First-principles data

| compound | space group | case | functional | remark | surface energy σ [J/m2] | measured |
|---|---|---|---|---|---|---|
| TiFeSb4 | I422 | (100)-oriented surface, d_slab = 6.6 Å | SevenNet-l3i5 (machine-learned potential) | - | 0.14 | - |
| wurtzite GaP | - | (11-20)-oriented surface, d_slab = 7.7 Å | MS2 | doubtful: it includes the strain energy of another functional's geometry | 0.77 | GaP (F-43m): surface energy 2.6 J/m² (single crystal, (100) face, indentation bend fracture) |
| A-type Y2O3 | P-3m1 | (11-20) surface, 5.5 Å film | DFT-LDA | - | 1.88 | Y2O3 (cubic, Ia-3): mean surface energy 1.66 J/m² (surface enthalpy) |
| In | I4/mmm | (001) surface, 10.8 Å film | MACE-MPA-0 (machine-learned potential) | doubtful | 0.36 | In (I4/mmm): mean surface energy 0.674 J/m² (high temperature, near melting point) |
| WRuO4 | P-421m | (100) surface, 7.1 Å film | r2SCAN meta-GGA | doubtful: it includes the strain energy of another functional's geometry | 1.46 | - |
| antifluorite Li2S | Fm-3m | (110)-oriented surface, d_slab = 10.1 Å | r2SCAN meta-GGA | - | 0.59 | - |
| ordered CdSe0.5Te0.5 | R3m | (11-20)-oriented surface, d_slab = 11.1 Å | MS2 | doubtful: it includes the strain energy of another functional's geometry | 0.27 | - |
| Co2Cu | I4/mmm | (100)-oriented surface, d_slab = 3.8 Å | MEAM (force field) | - | 1.87 | - |
| W2Mo | I4/mmm | (001)-oriented surface, d_slab = 4.7 Å | PET-OMat-S (machine-learned potential) | - | 3.82 | - |
| AuAg | R-3m | (11-20)-oriented surface, d_slab = 4.4 Å | PET-OMAD-S (machine-learned potential) | - | 1.26 | - |
| CuGaTe2 | R-3m | (11-20)-oriented surface, d_slab = 4.0 Å | rSCAN | doubtful: it includes the strain energy of another functional's geometry | 0.06 | - |
| marcasite-type NiSb2 | - | (010)-oriented surface, d_slab = 12.8 Å | DFT (PBE) | - | 0.75 | - |
| WCr2Si6 | C222 | (001)-oriented surface, d_slab = 6.4 Å | PET-OMat-S (machine-learned potential) | - | 1.71 | - |
| B1 MgO | - | (110)-oriented surface, d_slab = 7.5 Å | PET-OMAD-S (machine-learned potential) | - | 2.35 | MgO (Fm-3m): mean surface energy 1 J/m² (298 K, in vacuum or inert gas) |
| ilmenite CdSnO3 | - | (11-20)-oriented surface, d_slab = 5.5 Å | r2SCAN meta-GGA | - | 1.23 | - |
| HfIn | Pnma | (010) surface, 4.1 Å film | PET-OMat-S (machine-learned potential) | - | 1.10 | - |